## ordered Ba0.25Sr0.75O (space group Pm-3m)
HSE06 results
calculated largest eigenvalue gap in the neighborhood of the Fermi level: 3.929 eV
calculated ε(lowest unoccupied) − ε(highest occupied): 3.929 eV

## BaMo3Te3, (0001) slab, approx. thickness 11 Å, Tl instead of the outermost Ba
PBEsol results
WF: 3.74 eV